Computed values

Q: What does HSE give for delafossite CuLaO2?
A: The computed direct gap E_g^dir is 3.97 eV, the ρ_calc is 5.39 g/cc and the decomposition energy ΔE_d (compound minus competing phases) is -38 meV per atom.

Task: estimate the HSEsol result for ordered GeTe0.75Se0.25 (R3m).
Answer: computed direct gap E_g^dir 0.35 eV, ρ_calc 6.10 g/cc and decomposition energy ΔE_d (compound minus competing phases) 36 meV per atom

Task: estimate the HSE result for Al4O11As2 (P-1).
Answer: computed direct gap E_g^dir 4.86 eV

Q: What does HSE give for wollastonite-2M (CaSiO3)?
A: The computed direct gap E_g^dir is 6.73 eV.